First-principles data

Q: What does r2SCAN meta-GGA give for La2Rh3Ge5 (Ibam, #72)?
A: The ΔEf is -0.89 eV atom⁻¹.

Q: What does r2SCAN meta-GGA give for SnS2 (I-42d)?
A: The ΔEf is -0.41 eV atom⁻¹.
Experimentally, SnS2 (P-3m1) has a formation enthalpy of -167 kJ/mol (298 K).

Q: What does r²SCAN+rVV10 give for potassium tetrafluorocuprate(II) (I4/mmm, #139)?
A: The ΔEf is -2.58 eV atom⁻¹.

Q: What does HSEsol give for NbS4 (C2/m, #12)?
A: The ΔEf is -0.77 eV atom⁻¹.

Task: estimate the r2SCAN meta-GGA result for Ba2ScIrO6 (Fm-3m).
Answer: ΔEf -2.65 eV atom⁻¹

Q: What does HSE06 hybrid DFT give for NaBiF4 (Pmmn)?
A: The ΔEf is -2.54 eV atom⁻¹.

Task: estimate the r2SCAN meta-GGA result for GdScB4 (P6/mmm).
Answer: ΔEf -0.70 eV atom⁻¹

Task: estimate the r²SCAN+rVV10 result for LiIn2AlCl6 (P-3m1, #164).
Answer: ΔEf -1.57 eV atom⁻¹